{"compound": "CaCu5-type SrPt5", "system": "crystal structure from r2SCAN", "method": "r2SCAN with spin–orbit coupling", "average Fermi velocity [×10⁵ m/s]": 5.30}
{"compound": "gas-phase abstraction Ru(EtCp)2 + H → Ru(cyclo[C(CHCH3)CHCHCHCH])(EtCp) + H2", "method": "ωB97M-V//ωB97X-D3(BJ)", "Eckart tunnelling correction κ for the highest-energy TS at 100 °C": 3.4, "Eckart tunnelling correction κ for the highest-energy TS at 200 °C": 2.1, "Eckart tunnelling correction κ for the highest-energy TS at 300 °C": 1.7, "Eckart tunnelling correction κ for the highest-energy TS at 400 °C": 1.5}
{"compound": "CrCp2 adsorbed on α-cristobalite SiO2(101) with 4.9 single silanols per nm²", "system": "intact molecule, surface coverage 0.61 nm^-2", "method": "r2SCAN+rVV10", "remark": "this method missed its lab check", "E_ad (negative values indicate attraction to the surface) [eV]": -0.74}
{"compound": "a-HfO2 slab with 6.7 surface OH per nm²", "system": "reaction OH* + EtSH → SEt* + H2O (EtSH = ethanethiol), surface cell area 1.19 nm², p = 10 Pa", "method": "transition-state theory on ωB97M-V//r2SCAN+rVV10", "remark": "r2SCAN+rVV10 missed its lab check on sticking probabilities; an approximate top, which may be no true saddle; one patch of a glass that a learned potential made", "common logarithm of the net per-site reaction rate in s⁻¹ at 150 °C, competition from other reactions ignored": 1.6, "common logarithm of the net per-site reaction rate in s⁻¹ at 250 °C, competition from other reactions ignored": 2.0, "common logarithm of the net per-site reaction rate in s⁻¹ at 350 °C, competition from other reactions ignored": 2.1, "common logarithm of the net per-site reaction rate in s⁻¹ at 450 °C, competition from other reactions ignored": 2.1}
{"compound": "S-doped Σ5 (001) twist grain boundary in fcc Ir", "system": "one solute per 0.74 nm² of boundary area", "method": "r2SCAN meta-GGA", "remark": "this method missed its lab check", "minimum segregation energy over all sites, relative to a substitutional site in bulk Ir (negative if bound) [eV]": -1.75}
{"compound": "gaseous LaH(OMe)2", "system": "name: hydridodimethoxolanthanum", "method": "binary-encounter-Bethe (BEB) theory on Hartree-Fock orbitals with an ωB97M-V threshold", "remark": "not checked against measurements; Hartree-Fock's electronic state may differ from DFT's", "maximum total electron-impact ionization cross section [Å²]": 14.7, "electron energy at the peak of the ionisation cross section [eV]": 76}
{"compound": "Cu(111) (clean surface)", "system": "C atom (in C6H6N; bonded to N and 2 C) of the adsorbed product of the step aniline → NHPh* + H* (aniline dissociates at a bond to H), surface coverage 1.14 nm⁻²", "method": "PBEsol ΔSCF on r2SCAN+rVV10 geometries", "remark": "its lab check passed, but had no case like this; the product may have lower forms", "C 1s binding energy (referenced to the Fermi level, calibrated to one measured line) [eV]": 285.37}
{"compound": "AlCl3 adsorbed on Si0.5Ge0.5(100) with OH on the Si and H on the Ge of each dimer, on alternate sides of the row", "system": "intact molecule, surface coverage 0.82 nm^-2", "method": "ωB97M-V//r2SCAN+rVV10", "remark": "not checked against measurements; one random arrangement of the alloy; counts from the monomer, though the vapour can be largely dimers", "E_ad (negative values indicate attraction to the surface) [eV]": -1.96}
{"compound": "wurtzite AlN with B on 4.17% of the cation sites", "system": "stress-free, one quasi-random Al46B2N48 cell, uniform polarization reversal through the layered hexagonal structure", "method": "r2SCAN+rVV10", "remark": "this method missed its lab check; real films switch at far lower fields", "intrinsic coercive field from max. dE/dP along the path, forward switching [MV/cm]": 33.3, "intrinsic coercive field for backward switching, from the steepest slope of the energy path [MV/cm]": 33.3}
{"compound": "gaseous Ir(Me-amd)(cod)", "system": "name: (1,5-cyclooctadiene)(N,N'-dimethylacetamidinato)iridium", "method": "B2GP-PLYP-D3(BJ)//ωB97X-D3(BJ)", "remark": "not checked against measurements", "vertical ionization energy [eV]": 6.86, "adiabatic IE [eV]": 6.68}
{"compound": "gaseous TeH(SMe)", "system": "name: hydrido(methanethiolato)tellurium", "method": "ωB97X-D3(BJ)", "zero point energy (ZPE) [eV]": 1.259, "lowest harmonic wavenumber ν̃_min [cm-1]": 163, "maximum harmonic wavenumber ν̃_max [cm-1]": 3178}
{"compound": "H-passivated Si(110) slab, one H per top Si atom, with 4.8 HCl per square nanometre adsorbed on it", "system": "removal of one surface atom as SiCl4(g), 1.25 nm² surface cell", "method": "RPBE//r2SCAN+rVV10", "remark": "not checked against measurements; a rebuilt layer, which a real surface needn't reach; an upper bound", "E_removal (easiest site found, any ligands from the surface) [eV]": 1.04}
{"compound": "the reaction SiF2N(CH3)2* → SiFN(CH3)2* + F* on Si-terminated CoSi2(111)", "method": "harmonic transition-state theory on rev-vdW-DF2", "remark": "this method missed its lab check on barriers", "decadic logarithm of the forward rate coefficient in s⁻¹ at 200 °C": 3.5, "decadic logarithm of the forward rate coefficient in s⁻¹ at 300 °C": 5.2, "decadic logarithm of the forward rate coefficient in s⁻¹ at 400 °C": 6.4, "log10 of the reverse rate constant in s⁻¹ at 300 °C, per site at unit coverages": 11.4}
{"compound": "the gas-phase dissociative ionization e⁻ + SeO(OH) → Se(OH) + O⁺ + 2 e⁻", "method": "r2SCAN-D4//ωB97X-D3(BJ)", "remark": "not checked against measurements", "thermochemical reaction threshold ΔE(0 K) [eV]": 18.03}
{"compound": "aqueous cleavage of the Hf-O bond of Hf(OH)3-OY(OH)2(H2O) (a cluster model of doped or mixed HfO2) by water", "system": "3 extra explicit H2O, pure water, hydrolysis reaction", "method": "ωB97M-V/C-PCM//B3LYP-D4", "remark": "this method missed its lab check; the change with temperature is unreliable; the metal has fewer neighbors than in many solids, so may react far more easily than its film; the metal may hold too few waters; ωB97M-V's barriers on metals are below measured ones; forms with a further bridge, which can be much lower, were left out", "lg(k/s⁻¹) per bond from Eyring theory in pure H2O at 80 °C": -1.7, "lg(k/s⁻¹) per bond from Eyring theory in pure H2O at 160 °C": 0.7}
{"compound": "reaction Si(CH3)(N(CH3)2)* → SiN(CH3)2* + CH3* on Mo(110)", "method": "harmonic transition-state theory on r2SCAN+rVV10//rev-vdW-DF2", "remark": "the same calculation in rev-vdW-DF2 missed its lab check on barriers", "decadic logarithm of the forward rate coefficient in s⁻¹ at 200 °C": 4.1, "decadic logarithm of the forward rate coefficient in s⁻¹ at 300 °C": 5.7, "decadic logarithm of the forward rate coefficient in s⁻¹ at 400 °C": 6.9, "log10 of the reverse rate constant in s⁻¹ at 300 °C, per site at unit coverages": 1.8}
{"compound": "gaseous AlMe(AsH3)", "system": "name: (arsine)(methyl)aluminium", "method": "binary-encounter-Bethe (BEB) theory on Hartree-Fock orbitals with an ωB97M-V threshold", "remark": "not checked against measurements", "total ionisation cross section σ_ion for 50 eV electrons [Å²]": 12.5, "total ionisation cross section σ_ion for 70 eV electrons [Å²]": 12.3, "total ionisation cross section σ_ion for 100 eV electrons [Å²]": 11.3, "total ionisation cross section σ_ion for 200 eV electrons [Å²]": 8.20, "total ionisation cross section σ_ion for 500 eV electrons [Å²]": 4.51, "total ionisation cross section σ_ion for 1000 eV electrons [Å²]": 2.66}
{"compound": "GaAs", "space_group": "F-43m", "system": "[111] compression with full transverse and shear relaxation", "method": "r2SCAN meta-GGA", "strain perpendicular to both the compression axis and [1-10] at 12% axial shortening [%]": 2.9, "strain perpendicular to both the compression axis and [1-10] at 14% axial shortening [%]": 3.7, "strain perpendicular to both the compression axis and [1-10] at 16% axial shortening [%]": 4.4, "strain perpendicular to both the compression axis and [1-10] at 18% axial shortening [%]": 5.2}
{"compound": "amorphous In-Ga-Zn-O (In:Ga:Zn = 5:1:6)", "system": "Zn atom (bonded to 4 O at 1.88 to 2.05 Å), pristine, quenched model 1", "method": "r2SCAN with semicore states", "remark": "such values missed their lab check; a learned potential made the glass; the sign means little, as η is near 1", "⁶⁷Zn C_Q [MHz]": -24.2}
{"compound": "tetragonal BaTiO3", "system": "F interstitial defect", "method": "HSE06 hybrid DFT", "remark": "the perfect host is probably unstable at 0 K; the guest may have taken a host atom's site", "d_min(F–Ti), q = +2 [Å]": 2.10}
{"compound": "amorphous In-Ga-Zn oxide (In:Ga:Zn = 2:1:1)", "system": "In atom (neighbours O at 2.12, 2.14, 2.15, 2.19 and 2.35 Å; H at 1.75 Å; nearest metal Ga at 2.97 Å; 1.75 Å from the defect) at interstitial H (charge -1; as H on metal; nearest metals In at 1.8 Å, In at 1.9 Å, Ga at 2.8 Å, In at 3.4 Å and Ga at 3.5 Å)", "method": "HSE06 on r2SCAN geometries", "remark": "such values missed their lab check, which had only other elements; a learned potential made the glass; usually not the lowest form at this charge", "¹¹⁵In quadrupolar coupling constant C_Q [MHz]": -226, "asymmetry parameter η of the electric field gradient tensor": 0.32}
{"compound": "SiCl2CH3 adsorbed on Si-terminated HfSi(210) (axes b < c < a)", "method": "RPBE//rev-vdW-DF2", "remark": "the same calculation in rev-vdW-DF2 missed its lab check", "formation energy referenced to gas-phase CH4, SiH4, HCl and H2 [eV]": -1.85}
{"compound": "clean 2×1-reconstructed Si(001) surface with one Ga impurity just beneath the reaction site", "system": "reaction PH3(g) → PH2* + H* (dissociative adsorption) at the two atoms of one dimer (bare Si and bare Si), 2.36 nm² surface cell", "method": "r2SCAN+rVV10", "remark": "this method missed its lab check on barriers; the adsorbed state is at another site", "activation energy from the adsorbed state [eV]": 0.74}
{"compound": "substitutional Si on the Ru site in amorphous Ru70Ta30", "system": "mean value over the sites sampled", "method": "RPBE on r2SCAN geometries", "remark": "not checked against measurements; a learned potential made the glass; sites were chosen for an easy hop of the host's atom", "vacancy binding energy, E_b, with a neighbouring Ru vacancy (positive if attractive) [eV]": 0.12, "hopping barrier to a neighbouring vacant Ru site [eV]": 0.32}